When a neutral C vacancy in MgTi3C (Pm-3m) (40-atom cell) is calculated with HSE, the density of electronic states g(E) within roughly 0.4 eV on either side of the Fermi level is 0.541 states/eV per atom.
We ran PET-OMat-S (machine-learned potential) on Br6 Cs2 Mn1 Sr1 (P-3m1) and found that its B0 is 8 GPa.